Computed values

formula	symmetry	theory	result
orthorhombic NiRhRuV	No. 47	DFT-r2SCAN	electrons per atom (filled shells, Rh 4d) 8.2; band centre from the Fermi level (filled shells, Rh 4d) -3.44 eV
rhombohedral NiTeY2	No. 160	r2SCAN+rVV10	electrons per atom (filled shells, Y 4d) 2.1; band centre from the Fermi level (filled shells, Y 4d) -2.32 eV; electrons per atom (filled shells, Ni 3d) 8.9; band centre from the Fermi level (filled shells, Ni 3d) -1.98 eV; electrons per atom (filled shells, Te 5s) 1.7; band centre from the Fermi level (filled shells, Te 5s) -11.90 eV
Zr3Ni2Rh2As4	Pm	DFT-r2SCAN	electrons per atom (filled shells, Zr 4d) 3.1; band centre from the Fermi level (filled shells, Zr 4d) -2.76 eV; electrons per atom (filled shells, Ni 3d) 8.9; band centre from the Fermi level (filled shells, Ni 3d) -2.16 eV; electrons per atom (filled shells, Rh 4d) 8.3; band centre from the Fermi level (filled shells, Rh 4d) -2.76 eV
MgV6O14(OH)2·2H2O	P1	r2SCAN+U	electrons per atom (filled shells, V 3d) 2.9; band centre from the valence band top (filled shells, V 3d) -4.44 eV; electrons per atom (filled shells, O 2p) 4.8; band centre from the valence band top (filled shells, O 2p) -4.07 eV; electrons per atom (filled shells, H 1s) 0.3; band centre from the valence band top (filled shells, H 1s) -7.88 eV
triclinic C18H15BrF3NO	No. 1	r2SCAN+rVV10	electrons per atom (filled shells, N 2p) 3.7; band centre from the valence band top (filled shells, N 2p) -5.91 eV; electrons per atom (filled shells, Br 4p) 5.0; band centre from the valence band top (filled shells, Br 4p) -2.44 eV; electrons per atom (filled shells, F 2p) 5.2; band centre from the valence band top (filled shells, F 2p) -6.19 eV
Gd2Ru2Ir3B4	Fmmm	DFT-r2SCAN	electrons per atom (filled shells, Gd 5d) 2.0; band centre from the Fermi level (filled shells, Gd 5d) -2.92 eV; electrons per atom (filled shells, Gd 4f) 7.1; band centre from the Fermi level (filled shells, Gd 4f) -5.07 eV; electrons per atom (filled shells, Ru 4d) 7.2; band centre from the Fermi level (filled shells, Ru 4d) -2.52 eV
tetragonal MnPt4	No. 87	DFT-r2SCAN	electrons per atom (filled shells, Mn 3d) 5.5; band centre from the Fermi level (filled shells, Mn 3d) -3.01 eV; electrons per atom (filled shells, Pt 5d) 9.0; band centre from the Fermi level (filled shells, Pt 5d) -3.43 eV
orthorhombic Cr3GeN	No. 63	DFT-r2SCAN	electrons per atom (filled shells, N 2p) 4.2; band centre from the Fermi level (filled shells, N 2p) -5.70 eV
cubic Fe4NdP12	No. 204	DFT-r2SCAN	electrons per atom (filled shells, Nd 5d) 2.3; band centre from the Fermi level (filled shells, Nd 5d) -4.30 eV; electrons per atom (filled shells, Fe 3d) 7.1; band centre from the Fermi level (filled shells, Fe 3d) -1.37 eV; electrons per atom (filled shells, P 3p) 3.4; band centre from the Fermi level (filled shells, P 3p) -3.92 eV
orthorhombic S4SbY5	No. 71	DFT-r2SCAN	electrons per atom (filled shells, Y 4d) 2.1; electrons per atom (filled shells, Sb 5s) 1.4; band centre from the Fermi level (filled shells, Sb 5s) -10.26 eV; electrons per atom (filled shells, Sb 5p) 3.8; band centre from the Fermi level (filled shells, Sb 5p) -3.21 eV; electrons per atom (filled shells, S 3p) 4.7
orthorhombic ScSi2Y3	No. 71	DFT-r2SCAN	electrons per atom (filled shells, Y 4d) 2.1; band centre from the Fermi level (filled shells, Y 4d) -1.76 eV; electrons per atom (filled shells, Sc 3d) 1.8; band centre from the Fermi level (filled shells, Sc 3d) -1.48 eV; electrons per atom (filled shells, Si 3p) 3.3; band centre from the Fermi level (filled shells, Si 3p) -2.15 eV
triclinic C11H11CaNO7	No. 2	r2SCAN+rVV10	electrons per atom (filled shells, H 1s) 0.6; band centre from the valence band top (filled shells, H 1s) -6.21 eV